DFT results

formula  space group  system  functional  result
BeGeP2  Pna21, No. 33  -  r²SCAN  lattice thermal conductivity in its best direction at 300 K by the Boltzmann equation in r2SCAN 53.48 W/(m K); rise in the lattice thermal conductivity in r2SCAN at 300 K with one isotope of each element 18.9 %
Ag2Ga2TeS3  C2, No. 5  -  HSE  calculated band gap 1.90 eV
Li10Au3Zn4GaAl2As10  C2, No. 5  -  HSE  magnetic moment 0.00 μB/atom
CuPt3BS5  P2221, No. 17  -  r²SCAN  magnetic moment 0.00 μB/atom
Ca2HgAsP  Cmc21, No. 36  -  HSE  calculated least direct gap 1.03 eV
Tm2BeB3C2  Pmc21, No. 26  -  r2SCAN, Reuss's bound at 300 K  Reuss bulk modulus at 300 K by r2SCAN 162.8 GPa
Fe3Co2Ir3  P4mm, No. 99  (101) surface plane  r²SCAN  surface energy 2.74 J/m2
ScMo2C2H  Immm, No. 71  -  GGA-PBEsol  formation energy -0.43 eV/atom